{"formula": "rock-salt indium nitride", "case": "ε_biax = -1.6% in the (001) plane", "xc": "GFN1-xTB (tight binding)", "energy relative to the unstrained cell [meV/atom]": 7.234, "mean in-plane stress, positive in tension [GPa]": -5.528}